Crystal  Space group  Case  Method  Calculated band-gap energy [eV]
Ca5Ag  No. 12  -  vdW-DF2  0.00
Au8Ag3Ga2  No. 65  (110) surface, film 13.9 angstroms in thickness  HSE  0.00
Zr5TiC6  No. 12  (100) surface, film 13.8 angstroms in thickness  r²SCAN  0.00
YFe4As2  No. 136  (100) surface, film 10.7 angstroms in thickness  HISS  0.00
CaPdNiP2  -  (100) slab, ca. 8 Å thick, outermost calcium exchanged for lanthanum  HISS+SOC  0.00
MnPdTe4  -  (010) slab, film thickness ca. 8 Å, Miller–Bravais indices {11-20} in the hexagonal parent, Cd substitution at the outermost Mn positions  HSE12s  0.00
AgAlSeS  No. 24  -  WC  1.59
Ti2ZnAl3  No. 194  (10-10) surface, film 4.4 angstroms in thickness  HSE  0.00
Cr12AlGaGe2  No. 202  -  GGA-PBEsol  0.00
Ni4Si  I4/m  (110) surface, 3.8 Å film  r2SCAN+rVV10  0.00
ScAuIn  No. 194  -  DFT-LDA  0.00
Pt7Ga2Sn  I4/mmm  (100) surface, 8.1 Å film  GGA-PBEsol  0.00